DFT results

* MoReTe4 (P-6m2, hexagonal): DFT (LDA) formation energy from the elements -0.04 eV/atom
* CGeSn4 (P3m1, trigonal): DFT-r2SCAN formation energy from the elements 0.53 eV/atom
* oxygen-deficient perovskite Ca2Mn2O5: PBE+U formation energy from the elements -2.59 eV/atom
* W2Mo2SeTe7 (Pm): MACE-MPA-0 (machine-learned potential) (remark: doubtful: it includes the strain energy of another functional's geometry) formation energy from the elements -0.24 eV/atom